Computed values

Q: What does PBEsol give for GaInNSb [R3m]?
A: The ΔHf is 0.10 eV per atom.

Task: estimate the PBE+D3(BJ) result for InGaLi2O4 [C222_1] (remark: doubtful: it includes the strain energy of another functional's geometry).
Answer: ΔHf -1.86 eV per atom